Computed values

r2SCAN run on Cu4Al3Te7 (space group Imm2, No. 44) finished: heat of formation = -0.37 eV atom⁻¹
r²SCAN+rVV10 run on ordered Mg0.5Zn0.5Se (space group Pna2_1, No. 33) finished: heat of formation = -1.13 eV atom⁻¹